First-principles data

interstitial O2 molecule in amorphous In-Ga-Zn oxide (In:Ga:Zn = 2:1:2), at a site beside a void where it rests at charge 0 as a triplet O2 molecule, with O bonded to no metal, and O bonded to no metal | HISS (remark: a learned potential made the glass; not checked against measurements, and a related check on crystals missed; one site in one model) | (-/2-) thermodynamic transition level below the conduction band edge: 1.64 eV
an O vacancy holding one H in amorphous In-Hf-Zn oxide (In:Hf:Zn = 3:1:2), mean over sites | HSE06 (relaxed in HSE06) (remark: a learned potential made the glass; not checked against measurements; the RPA puts such levels lower in energy; some of its traps are shallow in r2SCAN, and may ionise in a larger cell; at some sites another trap is over 1 eV lower) | (+/-) thermodynamic transition level below the conduction band edge: -0.39 eV | E_CBM − ε(+1/-1), with any energy-lowering hop made in each charge state: -0.52 eV